Simulation summary

Formula & System & Functional & Remark & Result \\
\hline
Si(100)-(2×1), with one H on each dimer atom & etch step H(g) → H (on its neighbour Si), with the surface's Si-Si parted (the first reaction of H• near the Si-Si back bond of (*Si)2(*SiH)SiH), 1.18 nm² cell & r2SCAN+rVV10 & - & new Si–H bond length in the product 1.51 Å \\
amorphous HfO$_{2}$ surface with an OH density of 6.7 nm⁻² & 1-hexene adsorbed, 1.19 nm² supercell & transition-state theory on rev-vdW-DF2//r2SCAN+rVV10 & not checked against measurements; one patch of a glass that a learned potential made & Arrhenius E$_{des}$ for intact molecular desorption at 250 °C 0.62 eV; common logarithm of k$_{des}$ in s⁻¹ for the molecularly adsorbed species leaving intact at 150 °C 9.6; common logarithm of k$_{des}$ in s⁻¹ for the molecularly adsorbed species leaving intact at 250 °C 11.0; common logarithm of k$_{des}$ in s⁻¹ for the molecularly adsorbed species leaving intact at 350 °C 11.9; common logarithm of k$_{des}$ in s⁻¹ for the molecularly adsorbed species leaving intact at 450 °C 12.6 \\
TaN(001)/m-HfO$_{2}$(001)/TaN(001) stack & O atom (bonded to 2 Hf at 1.91 to 1.94 Å with an angle of 134°; 3.2 Å into the monoclinic HfO2(001) from the electrode's outer plane) in a stack & r2SCAN ΔSCF & atoms' shifts narrowly missed their lab check; one small model of the interface; the stack has a lower, rebuilt form; the oxide's binding energies are probably too high & Fermi-level-referenced O 1s binding energy (calibrated with one measured line) 530.93 eV \\
wurtzite AlN with 12.5% In and 12.5% Y on the cation sublattice & σ = 0, single SQS configuration, Al$_{36}$In$_{6}$Y$_{6}$N$_{48}$ & PBEsol & - & piezoelectrically stiffened longitudinal sound velocity along the c axis 8.43 km s⁻¹ \\